Relaxed structures from a DFT study of FeAl (Pm-3m); in shear on (112) along [-1-11]

They can include metastable forms, forms that only their symmetry keeps from distorting, and reference structures, such as a clean host or a free molecule. Many lattices were held, and may come from another functional.

The crystal (FeAl), relaxed in r2SCAN with its shear strain held at 1.4% and its other strains free:
{"group": "C2/m", "cell": {"a": 3.993, "b": 4.008, "c": 2.863, "beta": 90.14}, "sites": [["Al", "2d", 0, 0.5, 0.5], ["Fe", "2a", 0, 0, 0]]}

The crystal (FeAl), relaxed in r2SCAN with its shear strain held at 3.5% and its other strains free:
{"group": "C2/m", "cell": {"a": 3.958, "b": 3.995, "c": 2.898, "beta": 90.32}, "sites": [["Al", "2d", 0, 0.5, 0.5], ["Fe", "2a", 0, 0, 0]]}

The crystal (FeAl), relaxed in r2SCAN with its shear strain held at 7% and its other strains free:
{"group": "C2/m", "cell": {"a": 3.902, "b": 3.975, "c": 2.959, "beta": 90.53}, "sites": [["Al", "2d", 0, 0.5, 0.5], ["Fe", "2a", 0, 0, 0]]}

The crystal (FeAl), relaxed in r2SCAN with its shear strain held at 10.5% and its other strains free:
{"group": "C2/m", "cell": {"a": 3.847, "b": 3.957, "c": 3.022, "beta": 90.65}, "sites": [["Al", "2d", 0, 0.5, 0.5], ["Fe", "2a", 0, 0, 0]]}

The crystal (FeAl), relaxed in r2SCAN with its shear strain held at 14% and its other strains free:
{"group": "C2/m", "cell": {"a": 3.794, "b": 3.942, "c": 3.086, "beta": 90.69}, "sites": [["Al", "2d", 0, 0.5, 0.5], ["Fe", "2a", 0, 0, 0]]}

The crystal (FeAl), relaxed in r2SCAN with its shear strain held at 17.5% and its other strains free:
{"group": "C2/m", "cell": {"a": 3.741, "b": 3.931, "c": 3.15, "beta": 90.68}, "sites": [["Al", "2d", 0, 0.5, 0.5], ["Fe", "2a", 0, 0, 0]]}

The crystal (FeAl), relaxed in r2SCAN with its shear strain held at 21% and its other strains free:
{"group": "C2/m", "cell": {"a": 3.687, "b": 3.925, "c": 3.213, "beta": 90.63}, "sites": [["Al", "2d", 0, 0.5, 0.5], ["Fe", "2a", 0, 0, 0]]}

The crystal (FeAl), relaxed in r2SCAN with its shear strain held at 24.5% and its other strains free:
{"group": "C2/m", "cell": {"a": 3.633, "b": 3.923, "c": 3.276, "beta": 90.5}, "sites": [["Al", "2d", 0, 0.5, 0.5], ["Fe", "2a", 0, 0, 0]]}

The crystal (FeAl), relaxed in r2SCAN with its shear strain held at 28% and its other strains free:
{"group": "C2/m", "cell": {"a": 3.583, "b": 3.914, "c": 3.342, "beta": 90.33}, "sites": [["Al", "2d", 0, 0.5, 0.5], ["Fe", "2a", 0, 0, 0]]}

The crystal (FeAl), relaxed in r2SCAN with its shear strain held at 26.25% and its other strains free:
{"group": "C2/m", "cell": {"a": 3.606, "b": 3.923, "c": 3.308, "beta": 90.43}, "sites": [["Al", "2d", 0, 0.5, 0.5], ["Fe", "2a", 0, 0, 0]]}

The crystal (FeAl), relaxed in r2SCAN with its shear strain held at 27.12% and its other strains free:
{"group": "C2/m", "cell": {"a": 3.593, "b": 3.922, "c": 3.324, "beta": 90.39}, "sites": [["Al", "2d", 0, 0.5, 0.5], ["Fe", "2a", 0, 0, 0]]}

The crystal (FeAl), relaxed in r2SCAN with its shear strain held at 25.55% and its other strains free:
{"group": "C2/m", "cell": {"a": 3.616, "b": 3.924, "c": 3.295, "beta": 90.47}, "sites": [["Al", "2d", 0, 0.5, 0.5], ["Fe", "2a", 0, 0, 0]]}

The crystal (FeAl), relaxed in PBEsol with its shear strain held at 1.4% and its other strains free:
{"group": "C2/m", "cell": {"a": 3.995, "b": 4.01, "c": 2.865, "beta": 90.14}, "sites": [["Al", "2d", 0, 0.5, 0.5], ["Fe", "2a", 0, 0, 0]]}

The crystal (FeAl), relaxed in PBEsol with its shear strain held at 3.5% and its other strains free:
{"group": "C2/m", "cell": {"a": 3.961, "b": 3.997, "c": 2.9, "beta": 90.31}, "sites": [["Al", "2d", 0, 0.5, 0.5], ["Fe", "2a", 0, 0, 0]]}

The crystal (FeAl), relaxed in PBEsol with its shear strain held at 7% and its other strains free:
{"group": "C2/m", "cell": {"a": 3.905, "b": 3.976, "c": 2.961, "beta": 90.52}, "sites": [["Al", "2d", 0, 0.5, 0.5], ["Fe", "2a", 0, 0, 0]]}

The crystal (FeAl), relaxed in PBEsol with its shear strain held at 10.5% and its other strains free:
{"group": "C2/m", "cell": {"a": 3.851, "b": 3.957, "c": 3.025, "beta": 90.63}, "sites": [["Al", "2d", 0, 0.5, 0.5], ["Fe", "2a", 0, 0, 0]]}

The crystal (FeAl), relaxed in PBEsol with its shear strain held at 14% and its other strains free:
{"group": "C2/m", "cell": {"a": 3.798, "b": 3.94, "c": 3.089, "beta": 90.67}, "sites": [["Al", "2d", 0, 0.5, 0.5], ["Fe", "2a", 0, 0, 0]]}

The crystal (FeAl), relaxed in PBEsol with its shear strain held at 17.5% and its other strains free:
{"group": "C2/m", "cell": {"a": 3.747, "b": 3.925, "c": 3.154, "beta": 90.66}, "sites": [["Al", "2d", 0, 0.5, 0.5], ["Fe", "2a", 0, 0, 0]]}

The crystal (FeAl), relaxed in PBEsol with its shear strain held at 24.5% and its other strains free:
{"group": "C2/m", "cell": {"a": 3.659, "b": 3.879, "c": 3.296, "beta": 90.41}, "sites": [["Al", "2d", 0, 0.5, 0.5], ["Fe", "2a", 0, 0, 0]]}

The crystal (FeAl), relaxed in PBEsol with its shear strain held at 22.75% and its other strains free:
{"group": "C2/m", "cell": {"a": 3.677, "b": 3.897, "c": 3.258, "beta": 90.51}, "sites": [["Al", "2d", 0, 0.5, 0.5], ["Fe", "2a", 0, 0, 0]]}

The crystal (FeAl), relaxed in PBEsol with its shear strain held at 21% and its other strains free:
{"group": "C2/m", "cell": {"a": 3.698, "b": 3.91, "c": 3.221, "beta": 90.59}, "sites": [["Al", "2d", 0, 0.5, 0.5], ["Fe", "2a", 0, 0, 0]]}

The crystal (FeAl), relaxed in RPBE with its shear strain held at 1.4% and its other strains free:
{"group": "C2/m", "cell": {"a": 4.063, "b": 4.078, "c": 2.914, "beta": 90.14}, "sites": [["Al", "2d", 0, 0.5, 0.5], ["Fe", "2a", 0, 0, 0]]}

The crystal (FeAl), relaxed in RPBE with its shear strain held at 3.5% and its other strains free:
{"group": "C2/m", "cell": {"a": 4.028, "b": 4.065, "c": 2.95, "beta": 90.31}, "sites": [["Al", "2d", 0, 0.5, 0.5], ["Fe", "2a", 0, 0, 0]]}

The crystal (FeAl), relaxed in RPBE with its shear strain held at 7% and its other strains free:
{"group": "C2/m", "cell": {"a": 3.972, "b": 4.043, "c": 3.013, "beta": 90.5}, "sites": [["Al", "2d", 0, 0.5, 0.5], ["Fe", "2a", 0, 0, 0]]}

The crystal (FeAl), relaxed in RPBE with its shear strain held at 10.5% and its other strains free:
{"group": "C2/m", "cell": {"a": 3.917, "b": 4.024, "c": 3.077, "beta": 90.63}, "sites": [["Al", "2d", 0, 0.5, 0.5], ["Fe", "2a", 0, 0, 0]]}

The crystal (FeAl), relaxed in RPBE with its shear strain held at 14% and its other strains free:
{"group": "C2/m", "cell": {"a": 3.864, "b": 4.006, "c": 3.143, "beta": 90.67}, "sites": [["Al", "2d", 0, 0.5, 0.5], ["Fe", "2a", 0, 0, 0]]}

The crystal (FeAl), relaxed in RPBE with its shear strain held at 17.5% and its other strains free:
{"group": "C2/m", "cell": {"a": 3.812, "b": 3.991, "c": 3.209, "beta": 90.66}, "sites": [["Al", "2d", 0, 0.5, 0.5], ["Fe", "2a", 0, 0, 0]]}

The crystal (FeAl), relaxed in RPBE with its shear strain held at 24.5% and its other strains free:
{"group": "C2/m", "cell": {"a": 3.722, "b": 3.948, "c": 3.352, "beta": 90.42}, "sites": [["Al", "2d", 0, 0.5, 0.5], ["Fe", "2a", 0, 0, 0]]}

The crystal (FeAl), relaxed in RPBE with its shear strain held at 22.75% and its other strains free:
{"group": "C2/m", "cell": {"a": 3.739, "b": 3.966, "c": 3.313, "beta": 90.51}, "sites": [["Al", "2d", 0, 0.5, 0.5], ["Fe", "2a", 0, 0, 0]]}

The crystal (FeAl), relaxed in RPBE with its shear strain held at 21% and its other strains free:
{"group": "C2/m", "cell": {"a": 3.762, "b": 3.977, "c": 3.277, "beta": 90.59}, "sites": [["Al", "2d", 0, 0.5, 0.5], ["Fe", "2a", 0, 0, 0]]}
